{"compound": "theta-aluminum(III) oxide", "system": "substitutional Hf on the Al site adjacent to a vacancy on the Al sublattice (Hf_Al–V_Al), charge -1, spin 1/2, on the Al site with 4 O at a mean 1.77 Å and the Al site with 6 O at a mean 1.93 Å, about Cs symmetry, nucleus: Al with 6 O at 1.80 to 2.08 Å, part of the defect, 6.32 Å from the atom with the most spin", "method": "r²SCAN on HSE06 geometries", "quadrupole coupling eQVzz/h of ²⁷Al [MHz]": -10.6, "net spin on the atom (in its Voronoi cell) [electrons]": 0.000}
{"compound": "wurtzite aluminium nitride", "space_group": "P6₃mc", "system": "substitutional Sc on the Al site adjacent to a N interstitial (Sc_Al–Nᵢ), charge +2, spin 1/2, about Cs symmetry, nucleus: Al with 4 N at 1.83 to 1.93 Å, 1.93 Å from the atom with the most spin, mean of 2 alike", "method": "DD-PBE0 on HSE06 geometries", "quadrupole coupling eQVzz/h of ²⁷Al [MHz]": 19.2, "net spin on the atom (in its Voronoi cell) [electrons]": 0.029}
{"compound": "anatase titanium(IV) oxide", "space_group": "I4₁/amd", "system": "substitutional Al on the Ti site adjacent to substitutional N on the O site (Al_Ti–N_O), charge +1, spin 1/2, about Cs symmetry, nucleus: Al with 4 O at 1.77 to 1.89 Å and 1 N at 1.88 Å, part of the defect, 1.88 Å from the atom with the most spin", "method": "PBEsol on HSE06 geometries", "quadrupole coupling eQVzz/h of ²⁷Al [MHz]": -7.81, "net spin on the atom (in its Voronoi cell) [electrons]": -0.001}
{"compound": "HfSiO₄ (hafnium(IV) silicate)", "space_group": "I4₁/amd", "system": "substitutional Al on the Si site adjacent to substitutional F on the O site (Al_Si–F_O), charge +1, spin 1/2, about C1 symmetry, nucleus: Al with 3 O at 1.68 to 1.79 Å and 1 F at 1.73 Å, part of the defect, 1.79 Å from the atom with the most spin", "method": "r²SCAN on HSE06 geometries", "quadrupole coupling eQVzz/h of ²⁷Al [MHz]": -19.4, "net spin on the atom (in its Voronoi cell) [electrons]": -0.005}
{"compound": "zinc-blende carborundum", "system": "substitutional Al on the Si site adjacent to a vacancy on the C sublattice (Al_Si–V_C), 3C polytype, charge 0, spin 1/2, about Cs symmetry, nucleus: Al with 3 C at 1.96 to 1.97 Å, part of the defect, 3.1 Å from the atom with the most spin", "method": "DD-PBE0 on HSE06 geometries", "quadrupole coupling eQVzz/h of ²⁷Al [MHz]": 22.4, "net spin on the atom (in its Voronoi cell) [electrons]": 0.026}